Computed values

1. a-InGaZnO (In:Ga:Zn = 5:1:6), O atom (neighbours Ga at 1.85 Å (which has 4 O), Zn at 2.10 Å (4 O), Zn at 2.11 Å (4 O), In at 2.48 Å (6 O); 1.64 Å from the defect) at an O vacancy (charge +2; the missing O was bonded to 1 In, 1 Ga and 2 Zn; nearest metals Zn at 1.9 Å, Zn at 2.2 Å, Ga at 2.4 Å, In at 2.6 Å and Zn at 3.1 Å): LAK with a full core hole on r2SCAN geometries (remark: such values missed their lab check; a learned potential made the glass) shift of the onset of the O K-edge absorption (relative to the same atom without the defect) -0.45 eV, shift of the centroid of the O K-edge absorption (relative to the same atom without the defect) -0.44 eV
2. amorphous gallium zinc oxide with an atomic Ga:Zn ratio of 5:1, O atom (neighbours Ga at 1.82 Å (which has 4 O), Zn at 1.95 Å (4 O), Ga at 2.01 Å (4 O); 2.88 Å from the defect) at an O vacancy (charge 0; the missing O was bonded to 3 Ga; nearest metals Ga at 1.5 Å, Ga at 1.5 Å, Ga at 2.0 Å, Ga at 3.2 Å and Zn at 3.3 Å): LAK with a full core hole on r2SCAN geometries (remark: such values missed their lab check; a learned potential made the glass) shift of the onset of the O K-edge absorption (relative to the same atom without the defect) -1.06 eV, shift of the centroid of the O K-edge absorption (relative to the same atom without the defect) -0.21 eV
3. amorphous In-Zn oxide (In:Zn = 5:1), O atom (neighbours In at 1.99 Å (which has 4 O), In at 2.15 Å (5 O), In at 2.21 Å (5 O); 1.94 Å from the defect) at an O vacancy (charge +2; the missing O was bonded to 3 In; nearest metals In at 1.9 Å, In at 2.0 Å, In at 2.2 Å, In at 3.7 Å and In at 3.9 Å): LAK with a full core hole on r2SCAN geometries (remark: such values missed their lab check; a learned potential made the glass) shift of the onset of the O K-edge absorption (relative to the same atom without the defect) -1.09 eV, shift of the centroid of the O K-edge absorption (relative to the same atom without the defect) -0.31 eV
4. amorphous indium gallium oxide with an atomic In:Ga ratio of 1:5, O atom (of a hydroxyl; neighbours Ga at 1.95 Å (which has 4 O), Ga at 2.24 Å (5 O), In at 2.24 Å (6 O); H at 0.995 Å; 0.99 Å from the defect) at interstitial H (charge +1; as a hydroxyl; nearest metals Ga at 2.4 Å, Ga at 2.5 Å, Ga at 2.6 Å, In at 2.8 Å and Ga at 2.8 Å): r2SCAN with half a core hole (remark: such values missed their lab check; a learned potential made the glass) shift of the onset of the O K-edge absorption (relative to the same atom without the defect) 2.04 eV, shift of the centroid of the O K-edge absorption (relative to the same atom without the defect) 1.59 eV
5. amorphous indium zinc oxide with an atomic In:Zn ratio of 1:5, O atom (neighbours Zn at 2.02 Å (which has 3 O), Zn at 2.05 Å (4 O), Zn at 2.08 Å (4 O), Zn at 2.11 Å (4 O), Zn at 2.17 Å (4 O); 2.75 Å from the defect) at an O vacancy (charge 0; the missing O was bonded to 4 Zn; nearest metals Zn at 1.7 Å, Zn at 1.8 Å, Zn at 1.9 Å, Zn at 2.1 Å and Zn at 3.2 Å): LAK with a full core hole on r2SCAN geometries (remark: such values missed their lab check; a learned potential made the glass; it may ionize in a larger cell) shift of the onset of the O K-edge absorption (relative to the same atom without the defect) -0.35 eV, shift of the centroid of the O K-edge absorption (relative to the same atom without the defect) -0.07 eV
6. amorphous indium gallium oxide with an atomic In:Ga ratio of 2:1, O atom (of a hydroxyl; neighbours Ga at 1.98 Å (which has 5 O), Ga at 2.10 Å (5 O), In at 2.14 Å (6 O); H at 1.005 Å; 1.01 Å from the defect) at interstitial H (charge +1; as a hydroxyl; nearest metals Ga at 2.5 Å, Ga at 2.6 Å, In at 2.7 Å, In at 2.8 Å and In at 2.9 Å): LAK with a full core hole on r2SCAN geometries (remark: such values missed their lab check; a learned potential made the glass) shift of the onset of the O K-edge absorption (relative to the same atom without the defect) 2.02 eV, shift of the centroid of the O K-edge absorption (relative to the same atom without the defect) 1.31 eV
7. a-InGaZnO$_{4}$ (cooling rate 270 K/ps), O atom (of a hydroxyl; neighbours Ga at 1.93 Å (which has 4 O), In at 2.35 Å (6 O); H at 0.975 Å; 0.97 Å from the defect) at interstitial H (charge +1; as a hydroxyl; nearest metals Ga at 2.4 Å, In at 2.6 Å, In at 2.8 Å, Zn at 2.9 Å and Ga at 3.1 Å): LAK with a full core hole on r2SCAN geometries (remark: such values missed their lab check; a learned potential made the glass) shift of the onset of the O K-edge absorption (relative to the same atom without the defect) 2.13 eV, shift of the centroid of the O K-edge absorption (relative to the same atom without the defect) 1.16 eV
8. a-InGaZnO (In:Ga:Zn = 2:1:3), O atom (neighbours Ga at 1.87 Å (which has 4 O), Zn at 2.03 Å (4 O), In at 2.06 Å (3 O), Zn at 2.17 Å (4 O); 3.27 Å from the defect) at an O vacancy (charge +2; the missing O was bonded to 2 In and 2 Zn; nearest metals In at 2.4 Å, In at 2.4 Å, Zn at 2.6 Å, Zn at 3.4 Å and Zn at 3.5 Å): LAK with a full core hole on r2SCAN geometries (remark: such values missed their lab check; a learned potential made the glass) shift of the onset of the O K-edge absorption (relative to the same atom without the defect) -1.30 eV, shift of the centroid of the O K-edge absorption (relative to the same atom without the defect) 0.11 eV
9. amorphous In-Ga-Zn oxide (In:Ga:Zn = 2:3:1), O atom (neighbours Ga at 1.89 Å (which has 5 O), In at 2.12 Å (5 O), In at 2.34 Å (6 O), In at 2.42 Å (4 O); 2.52 Å from the defect) at an O vacancy (charge 0; the missing O was bonded to 2 In, 1 Ga and 1 Zn; nearest metals In at 1.9 Å, Ga at 2.2 Å, Zn at 2.4 Å, In at 2.8 Å and Ga at 3.5 Å): r2SCAN with a full core hole (remark: such values missed their lab check; a learned potential made the glass) shift of the onset of the O K-edge absorption (relative to the same atom without the defect) -0.13 eV, shift of the centroid of the O K-edge absorption (relative to the same atom without the defect) -0.44 eV